First-principles data

According to PBE+SOC, monoclinic SnSi2Ge3 (Cc, no. 9) (remark: doubtful: it includes the strain energy of another functional's geometry) has an energy relative to the Imm2 order of -2.472 meV/atom.
At the PBEsol level, orthorhombic Ca2CuO3 (dicalcium cuprate) (Immm, no. 71) (shear strain of +3.6% between the [001] and [100] directions) shows a density of states within about 0.2 eV of the Fermi level of 0.117 states/eV per atom, an energy relative to the unstrained cell of 2.380 meV/atom and a shear stress of 1.715 GPa.
According to PBE, tetragonal PbGeTi2O6 (I4mm, no. 107) ((001) plane strained biaxially by -3%, remaining dimensions unchanged) has a mean distance to the nearest neighbour of 1.937 Å, a shortest distance from Ti to its first shell of neighbours of 1.729 Å and a longest distance from Ti to its first shell of neighbours of 1.729 Å.
According to PET-MAD-S 1.6 (machine-learned potential), NaSi (C2/c) has a formation energy of -0.1 eV/atom.
At the PBEsol level, rhombohedral GeS (germanium monosulfide) (R3m, no. 160) (-1.5% (0001) biaxial strain) (remark: doubtful; without LO-TO splitting) shows a highest zone-center phonon of 159 cm-1.
At the LDA level, cubic barium chloride (remark: doubtful) shows an electron effective mass of 0.85 m_e.
According to MS2, a sheet of Cd2PCl (+2.4% uniaxial strain in its plane, at right angles to a shortest lattice vector, other dimensions held) (remark: doubtful) has an ionization potential of 4.6 eV.
According to rSCAN, orthorhombic AlC2N (P222_1, no. 17) (remark: doubtful: it includes the strain energy of another functional's geometry) has a formation energy of 0.3 eV/atom.
At the PBEsol level, Mg3ZnS3Se (Pmm2) (-3% biaxial strain in the (001) plane, other dimensions held) shows an energy relative to the unstrained cell of 17.59 meV/atom and a mean in-plane stress, positive in tension of -4.339 GPa.
At the PBEsol level, tetragonal Mg2PtZn (P4/mmm, no. 123) shows a density of 7.912 g/cm³, a mean distance to the nearest neighbour of 2.737 Å, a lattice constant a of 3.195 Å, a lattice constant c of 6.356 Å and a mean distance from the Mg site to its 10 nearest neighbours of 2.830 Å.
According to PBEsol, cubic FePd (iron palladium) (Pm-3m, no. 221) (external pressure of 1.5 GPa) (remark: not the ground state) has a volume of 13 Å³/atom.
Experiment gives unstrained Fe (Im-3m) a saturation moment per atom of 2.2 μB (bulk). According to LDA, bcc iron (+0.75% uniaxial deformation along [110]) has a magnetic moment of 2.0 μB/atom.
At the r2SCAN level, trigonal ordered Cd0.5Zn0.5S0.5Se0.5 (P3m1, no. 156) ((0001) plane strained biaxially by +1.5%, remaining dimensions unchanged) shows a hole mass (harmonic mean over directions) of 0.389 m_e, an energy relative to the unstrained cell of 3.976 meV/atom and a mean in-plane stress, positive in tension of 1.915 GPa.
At the LDA level, monoclinic Ag9CuIn2Sn4 (Cm, no. 8) (uniaxial strain ∥ [100]: +3%, transverse dimensions constant) shows a density of states within about 0.4 eV of the Fermi level of 0.293 states/eV per atom.
According to PBE, orthorhombic GaB2As3 (Imm2, no. 44) (+1% (001) biaxial strain) has a lattice constant a of 3.625 Å, a lattice constant b of 10.94 Å, a lattice constant c of 5.143 Å, a density of 5.147 g/cm³, a mean distance to the nearest neighbour of 2.160 Å and a shortest distance from B to its first shell of neighbours of 2.111 Å.
According to PBE, orthorhombic Ta2NbVO10 (Amm2, no. 38) (remark: doubtful) has an electron effective mass of 1.33 m_e.
According to PET-OMat-S+D3(BJ) (machine-learned potential), YSc2Ga3N6 (Cm) (remark: without LO-TO splitting) has a highest zone-center phonon of 683 cm-1.
At the revPBE+D3(BJ) level, trigonal GaAl2As3 (P3m1, no. 156) shows a volume of 23 Å³/atom.
According to r2SCAN, monoclinic CrTi2VC4 (C2/m, no. 12) (+0.8% (100) biaxial strain) has a longest distance from Ti to its first shell of neighbours of 2.146 Å and a strain normal to the (100) plane of -0.461 %.
At the PBE level, rhombohedral ordered AlP0.4As0.6 (R3m, no. 160) (-0.5% (0001) biaxial strain) shows a static dielectric constant of 11.
At the SevenNet-0 (machine-learned potential) level, L10 NiPt (P4/mmm) shows a shear modulus (Hill average) of 70.92 GPa, a Young's modulus (Hill average) of 193.5 GPa, an elastic constant C11 of 371.5 GPa, an elastic constant C12 of 126.2 GPa, an elastic constant C13 of 213.0 GPa and an elastic constant C33 of 292.5 GPa.
At the vdW-DF-C09 level, InSi2VO8 (I-4m2) shows a volume of 10 Å³/atom.
According to rev-vdW-DF2, orthorhombic SbBN2 (Pmmn, no. 59) (external pressure of 3 GPa) has a lattice constant a of 2.706 Å, a lattice constant b of 4.698 Å, a lattice constant c of 7.071 Å, a density of 5.933 g/cm³, a mean distance to the nearest neighbour of 1.637 Å and a shortest distance from B to its first shell of neighbours of 1.470 Å.
According to PBEsol, hcp ruthenium metal (P6_3/mmc, no. 194) ((0001) plane strained biaxially by +2%, remaining dimensions unchanged) (remark: without LO-TO splitting) has a highest zone-center phonon of 255 cm-1.